Crystal  Case  Method  Remark  Shortest bond from adsorbate H to surface Ta [Å]  Largest change in C-H bond length on adsorption [Å]  Largest change in C-C bond length on adsorption [Å]
C2H6 adsorbed on clean cubic TaN(100) (distorted)  molecular adsorption, coverage 0.65 nm⁻²  r²SCAN+rVV10  the thin slab distorts; the surface is metastable, as it has a lower form  2.49  0.010  -0.001